Simulation summary

r2SCAN+rVV10 gives the reaction AlMe3 → AlMe2* + Me* (dissociative adsorption) on bare GaAs film surface, (110) orientation (in-plane supercell area 1.35 nm²) a difference in zero-point energy between the transition state and the adsorbed state of -0.01 eV, a ZPE(TS) − ZPE(separated reactants) of 0.06 eV, a ΔE_ZPE of adsorption, prior to reaction of 0.08 eV and a ZPE correction to the reaction energy, separated reactants → product of 0.07 eV.

LAK on r2SCAN geometries predicts that In-doped wurtzite CdS (P6₃mc) with In on 2.78% of the Cd sites (5.5×10²⁰ cm⁻³) (ordered neutral dopants, r2SCAN+rVV10 lattice parameters of the pristine host, spin-orbit coupling neglected) (remark: the same calculation in HSE06 missed its lab check) has a calculated ΔEg (undoped host, same electron density, jellium background) of 0.000 eV, a shift of the absorption edge to higher energy in the dopant-free host with the same number of extra electrons in jellium of 1.026 eV, an optical mass m_opt with the donors replaced by host atoms and jellium at the same free-electron count of 0.382 m₀ and a bare free-carrier plasmon energy of the impurity-free host with the same number of added electrons in jellium of 1.41 eV.

RPBE gives helium at an interstitial site (He_i) in Co [P63/mmc, No. 194] (ferromagnetic, another low-energy site, He coordinated by 4 Co, 1.39 Å from the nearest ideal Co lattice site) (remark: not checked against measurements) an energy relative to RPBE's most stable site (He next to 3 Co), without zero-point energy of 0.06 eV.

rev-vdW-DF2 predicts that substitutional I at a site 2.3 Å below the Ru(10-11) surface has an I height above the topmost atoms of the clean surface of -2.16 Å, a distance of I from the ideal lattice position of 0.12 Å, a nearest-neighbor I–Ru distance of 2.65 Å, a q_Bader(I) of 0.23 e and a Δr_max (host atoms) of 0.20 Å.